When ZrSnO₄ (001) in C2/c, #15 (thickness t = 7.6 Å) is calculated with HISS, the CBM depth below vacuum is 3.13 eV.
We ran HSE06 hybrid DFT on Li₂TlCl₃ (010) in Immm, #71 (thickness t = 10.2 Å) and found that its CBM depth below vacuum is 2.36 eV.